r2SCAN+rVV10 run on Ge(100)(2×1) with 0.5 ML OH and 0.5 ML H paired on each dimer, with OH confined to one side of the row, F atom (in C5H2F6O2; bonded to C; one of 6 alike) of reacted hexafluoroacetylacetone (enol) (turned into C5H3F6O3 (with OH from the slab, on Ge)), surface concentration Γ = 0.78 nm⁻² (remark: other products may be lower) finished: d_F-C = 1.34 angstrom, vertical distance above the highest heavy atom of the adsorbate-free surface = 1.2 angstrom
non-spin-polarized r2SCAN+rVV10//rev-vdW-DF2 run on reaction AlH(CH3)Cl* → AlH(CH3)* + Cl* on η2-CuAl(001) (remark: the same calculation in rev-vdW-DF2 missed its lab check; these minima needn't be the lowest) finished: activation barrier of the forward step, referenced to the local minimum just before the saddle point = 0.424 eV, reverse activation energy relative to the adjacent product-side local minimum = 0.355 eV